According to optB88-vdW//rev-vdW-DF2, the reaction cyclo[C(CH2)CCHCHCH]* → cyclo[CCCHCHCH]* + CH2* on Si-terminated ZrSi2(021) (axes c < a < b) (remark: not checked against measurements) has a reaction energy (each species adsorbed separately) of 0.17 eV.
At the HSE06 on r2SCAN geometries level, an O atom (bonded to 1 In, 1 Ga and 2 Zn at 1.90 to 2.46 Å) in amorphous In-Ga-Zn oxide (In:Ga:Zn = 2:1:2) (defect-free, quenched sample 7) (remark: such values missed their lab check; a learned potential made the glass) shows a quadrupole coupling C_Q of ¹⁷O of 4.75 MHz.
At the PBEsol on r2SCAN geometries level, K at an Ta site in a-TaC (mean over sites) (remark: not checked against measurements; a learned potential made the glass; only 1 site gave a value; sites were chosen for an easy hop of the host's atom) shows a barrier to hop into a neighbouring Ta vacancy of 0.33 eV.
According to DFT (PBEsol), Os on W's site at the ⟨100⟩ edge dislocation in W [Im-3m, #229] (Burgers vector ⟨100⟩, line along ⟨011⟩, glide plane (011), one defect per 8.9 Å of line) has a distance from Os to its nearest atom (at the core) of 2.54 Å, a Löwdin charge of Os (at the core) of 0.22 e, a distance of its best site from the core's centre of 1.7 Å and an excess Voronoi volume of its best site in the clean core of -5.7 %.
According to r2SCAN on HSE06 geometries, substitutional yttrium on the hafnium site paired with substitutional aluminum on the hafnium site in monoclinic HfO2 [P2_1/c, #14] (charge -1, spin 1/2, about C1 symmetry, nucleus: Hf with 7 O at 2.03 to 2.28 Å, 3.71 Å from the atom with the most spin) (remark: this charge is never the stable one) has a net spin on the atom (in its Voronoi cell) of -0.001 electrons.
According to r2SCAN on HSE06 geometries, hydrogen at an interstitial site paired with substitutional scandium on the zirconium site in monoclinic ZrO2 (charge +1, spin 1/2, about C1 symmetry, nucleus: O with 3 Zr at 2.06 to 2.15 Å, 2.74 Å from the atom with the most spin) (remark: a lower, rearranged state exists) has a quadrupole coupling eQVzz/h of ¹⁷O of 0.93 MHz and a net spin on the atom (in its Voronoi cell) of 0.058 electrons.
According to LAK on r2SCAN geometries, an In atom (bonded to 5 O; 3.07 Å from the defect) at interstitial H (charge -1; as a hydroxyl; nearest metals Zn at 2.5 Å, Zn at 2.7 Å, In at 2.8 Å, In at 2.8 Å and In at 2.9 Å) in amorphous In-Zn oxide (In:Zn = 5:1) (remark: such values missed their lab check, which had only other elements; a learned potential made the glass; it may ionize in a larger cell; metals trap two of the electrons, and in HSE06 such forms are almost never as stable as charge +1) has a quadrupole coupling C_Q of ¹¹⁵In of 206 MHz.
At the r2SCAN on HSE06 geometries level, N on O's site next to N on O's site in cubic Y2O3 [Ia-3] (charge -1, spin 1/2, about C2 symmetry, nucleus: Y with 2 N at 2.25 to 2.26 Å and 4 O at 2.30 to 2.35 Å, 2.25 Å from the atom with the most spin) (remark: this charge is never the stable one) shows a net spin on the atom (in its Voronoi cell) of -0.019 electrons.
At the DD-r2SCAN level, substitutional iridium on the titanium site in rutile TiO2 [P4_2/mnm, #136] (net spin 2 μB at charge +1 and 1 μB at charge 0) (remark: depends on the cell's size; the host also self-traps holes; such barriers missed their lab check, and real ones can be far lower) shows a classical capture barrier from the configuration-coordinate curves (hole capture at charge 0) of 0.30 eV and a Marcus capture barrier (hole capture at charge 0) of 0.30 eV.
According to DFT (PBEsol), a 2-atom tungsten nucleus on the clean monoclinic WO3(001) surface (lowest form found, unreacted with the surface) (remark: the same calculation in r2SCAN+rVV10 missed its lab check; may include a change of the surface itself; an atom lies within the surface; rests on an intact structure that is metastable against reacting with the surface) has a binding energy per atom against isolated adatoms (positive if bound) of -0.48 eV and an energy to detach one atom as an isolated adatom of -0.97 eV.
At the r2SCAN+rVV10 level, the etch step F2(g) → 2 F (together on a further Si), with the surface's Ge-Si and Si-F parted, and Ge-F formed (the first reaction of F2 near the Ge-Si back bond of (*Si)GeF3; once the site has reacted with 2 F2) on Si0.5Ge0.5(100)-(2×1), with one F on each dimer atom (near the site: one Si atom starts bonded to Si at 2.35, Si at 2.37, Si at 2.37, Ge at 2.38 Å, 1.22 nm² cell) (remark: one random arrangement of the alloy) shows a zero-point correction to the adsorption energy before reaction of 0.02 eV and a zero-point correction to the reaction energy (from the separated reactants to the product) of 0.08 eV.
At the hybrid DFT (HSE06) level, Al on B's site next to Si on B's site in h-BN [P63/mmc] (at the measured lattice, charge 0, spin 1/2, about C1 symmetry, nucleus: N with 1 B at 1.41 Å, 1 Si at 1.68 Å and 1 Al at 1.75 Å, 1.68 Å from the atom with the most spin) shows an isotropic ¹⁴N hyperfine coupling a of 14.1 MHz, an axial ¹⁴N hyperfine coupling b (A∥ = a + 2b) of 5.12 MHz, a quadrupole coupling eQVzz/h of ¹⁴N of -2.06 MHz, a field-gradient asymmetry η of 0.46, a net spin on the atom (in its Voronoi cell) of 0.092 electrons and a net s spin on the atom (in its PAW sphere) of 0.006 electrons.
At the DFT (r2SCAN) level, a Zn atom (bonded to 4 O at 1.88 to 2.03 Å) in amorphous In-Ga-Zn oxide (In:Ga:Zn = 5:1:6) (defect-free, quenched sample 6) (remark: such values missed their lab check; a learned potential made the glass) shows a quadrupole coupling C_Q of ⁶⁷Zn of -22.5 MHz and a field-gradient asymmetry η of 0.30.
At the hybrid DFT (HSE06) level, interstitial O near the interface of SiO2 on the polar faces of Al0.25Ga0.75N (2.4 Å into the Al0.25Ga0.75N from interface 2, the N face, (000-1), of Al0.25Ga0.75N against SiO2, bonded to 2 Al + 2 Ga at charge +2, bonded to 2 Al + 1 Ga at charge -2) (remark: one site in one model; a metastable level; this method missed its lab check) shows a transition level above valence band of Al0.25Ga0.75N (0/-1) of 2.99 eV, a transition level below conduction band of Al0.25Ga0.75N (0/-1) of 0.73 eV, a transition level above valence band of amorphous SiO2 (0/-1) of 3.89 eV and a transition level below conduction band of amorphous SiO2 (0/-1) of 3.58 eV.
According to optB88-vdW//rev-vdW-DF2, N2O(ads) on CH2CHCH2-precovered Ir(111) with a CH2CHCH2 areal density of 2.9 × 10^14 cm⁻² (1.03 nm² cell) (remark: the same calculation in rev-vdW-DF2 missed its lab check on clean surfaces) has a change in adsorption energy from the clean surface (positive if weaker) of -0.40 eV.
According to rev-vdW-DF2//r2SCAN+rVV10, the etch step (*N)2SiF2 + H2O(g) → (*N)SiF2(OH) + *NH (H2O breaking the Si-N back bond; once the site has reacted with 1 HF; the site also has a dative bond to *NH2) on β-Si3N4(0001) at surface densities of 6.0 F nm⁻² and 6.0 NH nm⁻² (1.50 nm² cell) (remark: r2SCAN+rVV10 missed its lab check on barriers; a higher saddle may lie on the way; a lower path may exist) has an activation barrier (from the adsorbed state) of 1.10 eV and a transition-state energy (relative to the separated reactants) of 0.72 eV.
At the DFT (r2SCAN) level, the 17 non-hydroxyl O atoms (those within 4 Å of the defect) at an O vacancy holding two H (charge +2; as one H on metal and a hydroxyl; the missing O was bonded to 1 In and 2 Ga; nearest metals Ga at 1.9 Å, In at 2.1 Å, Ga at 2.5 Å, In at 3.1 Å and Ga at 3.5 Å) in amorphous In-Ga-Zn oxide (In:Ga:Zn = 2:3:1) (remark: not checked against measurements; a learned potential made the glass; without the cell's charged background, about 0.2 eV higher per unit of positive charge) shows a mean initial-state O 1s binding-energy shift (relative to the same atoms without the defect) of 0.28 eV.
According to LAK on r2SCAN geometries, a Ga atom (bonded to 4 O; 3.93 Å from the defect) at interstitial H (charge -1; as H on metal; nearest metals Ga at 1.6 Å, In at 2.2 Å, Zn at 2.6 Å, Zn at 2.7 Å and Ga at 3.6 Å) in amorphous In-Ga-Zn oxide (In:Ga:Zn = 1:1:2) (remark: such values missed their lab check; a learned potential made the glass; usually not the lowest form at this charge; includes a lasting rearrangement of the glass; the sign means little, as η is near 1) has a quadrupole coupling C_Q of ⁷¹Ga of 7.9 MHz.
According to ωB97M-V/C-PCM//B3LYP-D4, the aqueous cleavage of the Ge-H bond of Ge(GeH3)3-H (a cluster model of germanium) by F⁻ with NH4⁺ (3 further explicit waters, etchant at 1 mol/L, its parts already together, direct path with no adduct) (remark: this method missed its lab check) has a Gibbs energy of the reactant complex relative to the separated reactants (25 °C) of 50.3 kJ/mol, a Gibbs energy of the transition state relative to the separated reactants (Ge-F forms, Ge-H breaks and H transfer, 25 °C) of 158.8 kJ/mol and a Gibbs energy of the product complex relative to the separated reactants (25 °C) of 65.6 kJ/mol.
At the r2SCAN ΔSCF on r2SCAN+rVV10 geometries level, a C atom (in C3H9Si; bonded to 3 H and Si; C-Si 1.86 Å; one of 2 alike) of reacted SiMe3Cl (split into C3H9Si (on O) and Cl (on Zn)) on unfunctionalized (10-10) face of ZnO in the wurtzite structure (coverage 0.75 per nm²) (remark: its lab check passed, but had no case like this; other products may be lower) shows a core-level C 1s binding energy (from the vacuum level of the adsorbate-free surface, calibrated to one measured line) of 289.12 eV.
According to DFT (r2SCAN), an N dangling bond (backed by two Si) with O in place of the N near the interface of Si2N2O on Si(001) (4.6 Å into the amorphous Si2N2O from interface 1) (remark: one site in one model; not checked against measurements) has a passivation reaction energy (negative if exothermic) exchanging atoms with O2 molecules and N2 molecules (Fermi level at mid-gap of Si) of -3.94 eV.
According to LAK on r2SCAN geometries, an In atom (bonded to 6 O; 3.04 Å from the defect) at an O vacancy holding one H (charge -1; as H on metal; the missing O was bonded to 3 In; nearest metals In at 1.8 Å, In at 2.1 Å, In at 2.7 Å, In at 3.5 Å and In at 3.6 Å) in non-crystalline In-Zn oxide of metal composition In:Zn = 2:1 (remark: such values missed their lab check, which had only other elements; a learned potential made the glass; it may ionize in a larger cell; metals trap two of the electrons, and in HSE06 such forms are almost never as stable as charge +1) has a quadrupole coupling C_Q of ¹¹⁵In of -242 MHz.
According to PBE0-D3(BJ)//ωB97X-D3(BJ), gaseous V(SMe)4⁻ (triplet, anion of: tetrakis(methanethiolato)vanadium) (remark: the singlet is spin-contaminated, so the true gap is probably about twice this) has an electronic energy of the singlet relative to the triplet of 0.43 eV.
At the LAK on r2SCAN geometries level, a Zn atom (neighbours O at 1.94, 1.96, 2.01 and 2.10 Å; nearest metal Zn at 2.90 Å; 2.44 Å from the defect) at interstitial H (charge +1; as a hydroxyl; nearest metals Zn at 2.4 Å, Zn at 2.4 Å, In at 2.5 Å, In at 2.6 Å and In at 2.7 Å) in amorphous 2:1:3 indium-gallium-zinc oxide (remark: such values missed their lab check; a learned potential made the glass) shows a quadrupole coupling C_Q of ⁶⁷Zn of 30.7 MHz and a field-gradient asymmetry η of 0.56.
At the rev-vdW-DF2//r2SCAN+rVV10 level, the etch step (*NH)(*O)SiF2 + HCl(g) → (*NH)SiClF2 + *OH (HCl breaking the Si-O back bond; once the site has reacted with 1 HF) on amorphous Si2N2O surface bearing 1.7 NH2 groups, 3.4 OH groups and 3.4 NH groups per square nanometer (at the Si that starts bonded to F at 1.58, F at 1.60, O at 1.62 and N at 1.68 Å, whose 1.62 Å bond breaks, 1.18 nm² cell) (remark: r2SCAN+rVV10 missed its lab check on barriers; a higher saddle may lie on the way; a proton is already shared or passed in the adsorbed state; its edge-sharing tetrahedra may be unusually reactive; one patch of a glass that a learned potential made; one site of one small amorphous model; the saddle covers only a later part of the step; the surface is metastable, as it has a lower form) shows an activation barrier (from the adsorbed state) of 1.79 eV.
At the r2SCAN ΔSCF on r2SCAN+rVV10 geometries level, a surface Al atom (bonded to 9 Al, and to Cl of the adsorbate; 0.2 Å above the adsorbate-free surface's top heavy atom; one of 2 alike) beside intact adsorbed SiHCl3 on clean Al(111) (coverage 0.91 per nm²) (remark: its lab check passed, but had no case like this; partly dissociated, with a bond stretched by over 18%; at best metastable, as a reacted form is lower) shows a core-level Al 2p3/2 binding energy (from the Fermi level, calibrated to one measured line) of 73.05 eV, a core-level Al 2p3/2 binding-energy shift (relative to the substrate's own line) of 0.40 eV, an initial-state part of the Al 2p3/2 shift (relative to the substrate's own line) of 0.38 eV and a final-state (screening) part of the Al 2p3/2 shift (relative to the substrate's own line) of 0.02 eV.
According to r2SCAN+rVV10//rev-vdW-DF2, the reaction TiCp2* → Ti(cyclo[CCHCHCHCH])(Cp)* + H* on Si/Ti-terminated C54-TiSi2(131) (axes a < b < c) (remark: the same calculation in rev-vdW-DF2 missed its lab check; an adsorbate's ring lies on the surface, and has nearly left its metal) has an activation barrier from the adsorbed reactant of 0.93 eV.
According to r2SCAN with half a core hole, an O atom (neighbours Ga at 1.87 Å (which has 3 O), Ga at 1.88 Å (5 O), Ga at 1.98 Å (5 O); 3.06 Å from the defect) at an O vacancy (charge 0; the missing O was bonded to 3 Ga; nearest metals Ga at 1.4 Å, Ga at 1.6 Å, Ga at 2.0 Å, Zn at 3.4 Å and Ga at 3.5 Å) in amorphous Ga-Zn oxide (Ga:Zn = 2:1) (remark: such values missed their lab check; a learned potential made the glass) has a shift of the onset of the O K-edge absorption (relative to the same atom without the defect) of -1.41 eV and a shift of the centroid of the O K-edge absorption (relative to the same atom without the defect) of -0.03 eV.
At the HSE06 on r2SCAN geometries level, an O atom (bonded to 1 In and 3 Zn; 3.76 Å from the defect) at an O vacancy (charge +2; the missing O was bonded to 3 In and 1 Zn; nearest metals In at 2.3 Å, In at 2.4 Å, In at 2.7 Å, Zn at 2.8 Å and Zn at 3.2 Å) in non-crystalline In-Zn oxide of metal composition In:Zn = 1:5 (remark: such values missed their lab check; a learned potential made the glass) shows a quadrupole coupling C_Q of ¹⁷O of 2.98 MHz.
At the RPBE on r2SCAN geometries level, substitutional silver on the palladium site in Pd2Si [P-62m, #189] (the lowest of the inequivalent sites, rich limits set by the pure elements or spontaneous vacancies, ignoring other compounds) (remark: not checked against measurements) shows a solution energy (Pd-rich, Ag from bulk Ag) of 0.98 eV and a solution energy (Si-rich, Ag from bulk Ag) of -0.01 eV.
According to LAK on r2SCAN geometries, an O atom (bonded to 1 Ga and 2 Zn; 2.91 Å from the defect) at an O vacancy (charge +2; the missing O was bonded to 1 Ga and 2 Zn; nearest metals Ga at 1.8 Å, Zn at 2.1 Å, Zn at 2.5 Å, Zn at 3.2 Å and Zn at 3.6 Å) in amorphous Ga-Zn oxide (Ga:Zn = 1:5) (remark: such values missed their lab check; a learned potential made the glass) has a quadrupole coupling C_Q of ¹⁷O of 4.14 MHz.
According to DFT (r2SCAN), cadmium at a substitutional site in diamond cubic Si (net spin 3 μB at charge +1 and 2 μB at charge 0) (remark: the spin is unsure; one charge would lose its carrier to a band; such energies were too low in their lab check) has a vertical emission energy if radiative (electron capture at charge +1) of 0.74 eV.